Simulation summary

Compound & Space group & System & Functional & Result \\
\hline
RuLaGe & #129 & - & HSE06 & theoretical E$_g$ 0.00 eV \\
Cu2GeTe3 & Imm2 & -1.5% uniaxial strain along [001] & r2SCAN & N(E) within ~0.2 eV of E$_F$ 0.162 states/eV per atom; energy difference ΔE with respect to the unstrained lattice 0.789 meV per atom; uniaxial stress (tension positive) -0.589 GPa \\
TiNb$_4$CN$_4$ & #187 & - & HSE12s+SOC & theoretical E$_g$ 0.00 eV \\
RuBaSb & #129 & - & mBEEF & theoretical E$_g$ 0.00 eV \\
AgAlGeS4 & I-4 & - & PBEsol & reciprocal of the direction-averaged inverse hole effective mass 1.268 m0; Hill-averaged shear modulus G$_H$ 21.84 GPa; aggregate Young's modulus Y (VRH) 55.48 GPa; elastic tensor component C$_{11}$ 58.54 GPa; elastic tensor component C$_{12}$ 25.08 GPa; elastic tensor component C$_{13}$ 34.29 GPa \\
InIrFeHf & #216 & - & MACE-MPA-0 (machine-learned potential) & formation enthalpy -0.38 eV/atom \\
Pb$_3$SnC$_2$Ge$_2$ & #25 & - & HSE06 & theoretical E$_g$ 0.00 eV \\
WTiCAs & #186 & - & PBEsol & bulk modulus K 216 GPa \\